Calculated properties

At the r²SCAN with spin-orbit coupling level, AgS2Y in P-3m1 shows a VBM spin splitting (r2SCAN) of 0.000 meV, a Rashba parameter at the VBM (r2SCAN) of 0.00 eV Å, a spin splitting at the bottom of the conduction band with the r2SCAN meta-GGA of 0.000 meV, a r²SCAN conduction-band-edge Rashba constant of 0.00 eV Å and a valley splitting at the valence band maximum (r2SCAN) of 0.000 meV.
When SiO2 (amorphous, silica glass) is measured, the static permittivity is 3.8 (298 K). At the DFT-r2SCAN level, stishovite (SiO2) in P42/mnm shows a static relative permittivity of 11.